Simulation summary

According to GGA-PBEsol, monoclinic wolframite NbScO4 (-2% uniaxial strain along [001]) has an energy relative to the unstrained cell of 2.952 meV/atom and a uniaxial stress, positive in tension of -4.082 GPa.
According to HSE, PdLaP (space group F-43m) has a volume of 23 Å³/atom.